H-transfer step from adsorbed CH$_{3}$C(CH)O to the Ru(10$\bar{1}$5) surface, CH$_{3}$C(CH)O* → CH$_{3}$C(C)O* + H* by harmonic transition-state theory on RPBE//rev-vdW-DF2 -> log10 of the rate constant of the forward reaction in s⁻¹ at 200 °C 12.9, log10 of the rate constant of the forward reaction in s⁻¹ at 300 °C 12.9, log10 of the rate constant of the forward reaction in s⁻¹ at 400 °C 13.0, lg(k$_{rev}$/s⁻¹) at 300 °C, site-normalised, unit coverages 5.3
Si$_{2}$H$_{6}$* → 2 SiH$_{3}$* on Cl-precovered Mo(110) (8.9 Cl/nm²), surface cell area 1.12 nm² by harmonic transition-state theory on optB88-vdW//rev-vdW-DF2 (remark: the same calculation in rev-vdW-DF2 missed its lab check on clean surfaces' barriers; an adsorbed state may be short-lived; the layer rearranges into a higher form than its reference, and a lower one may exist; only an estimate, as no saddle converged) -> log10 of the rate constant of the forward reaction in s⁻¹ at 200 °C -7.5, log10 of the rate constant of the forward reaction in s⁻¹ at 300 °C -4.4, log10 of the rate constant of the forward reaction in s⁻¹ at 400 °C -2.3